DFT results

MgAg2TiS4 in I-4 by DFT (PBEsol) -> B0 65 GPa
K2RbSc3S6 in Cm by PET-MAD-S 1.6+D3(BJ) (machine-learned potential) -> B0 52 GPa
Mg2Zn3Se3Te2 in Cm by DFT (PBEsol) -> B0 51 GPa
Co2Sn3Pb in Fmm2 by PET-OMat-S (machine-learned potential) -> B0 85 GPa
Ti3S5Se in R3 by rVV10 -> B0 41 GPa
Ba1 Ga3 Si1 in I4mm, No. 107 by PET-MAD-S 1.6 (machine-learned potential) -> B0 53 GPa
Cs1 F6 Li1 Zr1 in P312, No. 149 by DFT (PBEsol) -> B0 23 GPa
In2S2Te in Cc by HSE06 hybrid DFT -> B0 19 GPa
Al1 B2 Ga1 P4 in Amm2, No. 38 by DFT (PBEsol) -> B0 117 GPa
S5 Se1 Sn2 Zr1 in P3m1, No. 156 by rVV10 -> B0 37 GPa
Cd1 Pb2 S3 in Immm, No. 71 by MACE-MPA-0 (machine-learned potential) -> B0 52 GPa
Ga1 Mg2 Ru1 in P6_3/mmc, No. 194 by MACE-MPA-0 (machine-learned potential) -> B0 75 GPa